Computed values

Formula & Symmetry & Case & Method & Remark & Result \\
\hline
Sc4Ag2CuAl & R-3m & neutral antisite silver on the scandium sublattice (Ag(Sc)) (8-fold site), supercell of 32 atoms & r2SCAN & - & N(E) within ~0.4 eV of EF 0.729 states/eV per atom \\
MnCr2WO8 & Cmmm & neutral vacancy on the oxygen sublattice (V(O)) (next to 2 Cr and 1 Mn), supercell of 24 atoms & PBEsol & not the ground state & N(E) within ~0.4 eV of EF 0.424 states/eV per atom; spin polarization near EF 46.69 %; net spin magnetisation per cell 18.01 Bohr magnetons; maximum site-projected spin moment 3.168 Bohr magnetons \\
Ca3Nb3Ir6Al2Zn & F222 & - & r2SCAN+SOC & - & N(E) within ~0.4 eV of EF 0.616 states/eV per atom; mixing enthalpy with respect to I-4m2 CaNbIr2Al and I-4m2 CaNbIr2Zn -4.512 meV/atom \\
PtSeS & P3m1 & - & rev-vdW-DF2 & - & N(E) within ~0.4 eV of EF 0.225 states/eV per atom; mixing enthalpy with respect to P-3m1 PtS2 and P-3m1 PtSe2 11.59 meV/atom \\
Cu3PSe4 & P-43m & - & r2SCAN & - & N(E) within ~0.4 eV of EF 0.347 states/eV per atom \\
Co2FeSi & Fm-3m & zinc dopant on an iron site (Zn(Fe)), 1/8 substitution & vdW-DF2 & - & N(E) within ~0.4 eV of EF 1.066 states/eV per atom; spin polarization near EF -62.72 %; net spin magnetisation per cell 39.34 Bohr magnetons; maximum site-projected spin moment 2.779 Bohr magnetons \\
Ti2MnPt2CuAl2 & P-4m2 & silicon dopant on an aluminum site (Si(Al)), 1/8 substitution & r2SCAN & - & N(E) within ~0.4 eV of EF 0.436 states/eV per atom \\
Hf3Si2 & P4/mbm & - & vdW-DF-cx & - & N(E) within ~0.4 eV of EF 0.665 states/eV per atom \\
Zr2O & P312 & neutral O vacancy (site 1 of 5), 36-atom cell & PBEsol & - & N(E) within ~0.4 eV of EF 0.459 states/eV per atom \\
Sr5Ga2Bi & Fmmm & - & PBEsol & - & N(E) within ~0.4 eV of EF 0.834 states/eV per atom \\
Rh3Sn & I4/mmm & - & LDA & - & N(E) within ~0.4 eV of EF 1.107 states/eV per atom \\
ordered PtS0.4Se0.6Te & P3m1 & neutral antisite selenium on the platinum sublattice (Se(Pt)) (site 2 of 5), supercell of 60 atoms & HSE06+D3(BJ) & - & N(E) within ~0.4 eV of EF 0.211 states/eV per atom \\
Rh2Pt & Pnma & - & BLYP & - & N(E) within ~0.4 eV of EF 1.585 states/eV per atom \\
WC-type zirconium monotelluride & - & - & r2SCAN+D3(BJ) & - & N(E) within ~0.4 eV of EF 0.224 states/eV per atom \\
Y2Pt3CuGe4 & P-4m2 & neutral vacancy on the germanium sublattice (V(Ge)) (site 1 of 3), supercell of 30 atoms & mBEEF & - & N(E) within ~0.4 eV of EF 0.423 states/eV per atom \\
UScS3 & Cmcm & Cd substituting for Sc, 1 in 6 & PBEsol & - & N(E) within ~0.4 eV of EF 1.321 states/eV per atom; spin polarization near EF 82.74 %; net spin magnetisation per cell 14.66 Bohr magnetons; maximum site-projected spin moment 2.055 Bohr magnetons \\
Zr4Ta2C5 & C2/m & - & HSEsol & - & N(E) within ~0.4 eV of EF 0.233 states/eV per atom \\
TiCu6GeSe8 & I-4m2 & - & r2SCAN & - & N(E) within ~0.4 eV of EF 0.532 states/eV per atom \\
Sc5Te4 & I4/m & neutral antisite tellurium on the scandium sublattice (Te(Sc)) (12-fold site), supercell of 27 atoms & PBEsol & - & N(E) within ~0.4 eV of EF 0.945 states/eV per atom \\
Mg5Zn & R32 & mercury dopant on a zinc site (Hg(Zn)), 1/8 substitution & WC & doubtful & N(E) within ~0.4 eV of EF 0.323 states/eV per atom \\
titanium disilicide & C2/c & tantalum dopant on a titanium site (Ta(Ti)), 1/10 substitution & vdW-DF-cx & - & N(E) within ~0.4 eV of EF 0.313 states/eV per atom \\
ordered Ta0.5Nb0.5S2 & Pm & - & LDA & doubtful: the cells may differ in a second way, such as a distortion that only some of them made, so their differences needn't come from the stated change & N(E) within ~0.4 eV of EF 0.665 states/eV per atom \\
Zn2SeO3 & Pn-3m & - & LDA & - & N(E) within ~0.4 eV of EF 0.812 states/eV per atom \\
Pd3Tl2S2 & R-3m & - & r2SCAN+rVV10+SOC & - & N(E) within ~0.4 eV of EF 0.485 states/eV per atom \\
CaCoPdGe2 & I-4m2 & - & vdW-DF-cx & - & N(E) within ~0.4 eV of EF 0.654 states/eV per atom; spin polarization near EF -5.78 %; maximum site-projected spin moment 0.704 Bohr magnetons \\
Ca2PtGe2 & C2/m & - & r2SCAN & - & N(E) within ~0.4 eV of EF 0.388 states/eV per atom \\
Zr6FeSi2 & P31m & Pb substituting for Si, 1 in 6 & PBEsol & - & N(E) within ~0.4 eV of EF 1.014 states/eV per atom \\
Hf6RuAl2 & P-62m & neutral Ru-on-Hf antisite (13-fold site), 27-atom cell & LAK & - & N(E) within ~0.4 eV of EF 0.789 states/eV per atom \\
SrMgAl3 & I-4m2 & neutral magnesium interstitial (Mg(i)), supercell of 45 atoms & HSE06 & - & N(E) within ~0.4 eV of EF 0.253 states/eV per atom \\
MgCe2Cu2 & P4/mbm & calcium dopant on a magnesium site (Ca(Mg)), 1/6 substitution & MGGAC & doubtful & N(E) within ~0.4 eV of EF 1.016 states/eV per atom \\
Hf2In4Ga & P4/mbm & neutral gallium interstitial (Ga(i)), supercell of 28 atoms & r2SCAN & - & N(E) within ~0.4 eV of EF 0.374 states/eV per atom \\
L12 Fe3Pt & Pm-3m & Sb substituting for Pt, 1 in 8 & r2SCAN & - & N(E) within ~0.4 eV of EF 0.825 states/eV per atom; spin polarization near EF -68.54 %; maximum site-projected spin moment 2.928 Bohr magnetons \\